Simulation summary

| Crystal | System | Theory | Remark | Result |
|---|---|---|---|---|
| a-SiO$_{2}$ (4.1 OH/nm²) | bis(N,N'-diisopropylacetamidinato)cobalt adsorbed, surface cell area 1.45 nm², p = 10 Pa | transition-state theory on r²SCAN+rVV10 | not checked against measurements; one patch of a glass that a learned potential made; the slab has a lower form | log10 of the fractional coverage of physisorbed or chemisorbed intact molecules in equilibrium with the gas at 250 °C, not counting reactions -3.4 |
| bare TiN(100) slab | reaction Mo(CO)6 → Mo(CO)5* + CO* at a full inhibitor layer of (dimethylamino)dimethyl(octyl)silane (bound by SiMe2(nOct)(NMe2) → SiC12H28N* + ½ H2; 1.1 per nm²), surface cell area 1.78 nm², p = 10 Pa | transition-state theory on r²SCAN+rVV10 | not checked against measurements; from a constrained structure, not a true saddle; with estimated vibrations | Arrhenius activation energy of the reaction from the adsorbed state at 250 °C 0.33 eV; log10 of the forward prefactor in s⁻¹ at 250 °C, with the adsorbed state as the initial state 13.1; log10 k$_{fwd}$ (k$_{fwd}$ in s⁻¹, adsorbed reactant) at 250 °C 9.9; base-10 logarithm of the per-site forward rate in s⁻¹ at 250 °C, assuming no reverse reaction 4.2 |